Calculations on CoWP in Pnma, no. 62 (external pressure of 3 GPa) with PBE yield a density of states within about 0.4 eV of the Fermi level of 0.632 states/eV per atom.
Calculations on Ti₆CN₅ in C2/m, no. 12 (ε_biax = +1.5% in the (100) plane) with PBE yield a density of states within about 0.4 eV of the Fermi level of 0.383 states/eV per atom, an energy relative to the unstrained cell of 7.291 meV/atom and a mean in-plane stress, positive in tension of 7.994 GPa.
With optB88-vdW, we obtain for WReSe₄ in Pm, no. 6 a density of states within about 0.4 eV of the Fermi level of 0.354 states/eV per atom.
With PBEsol, we obtain for HfSiW₂O₁₀ in Pmm2, no. 25 (remark: doubtful) a density of states within about 0.4 eV of the Fermi level of 0.075 states/eV per atom.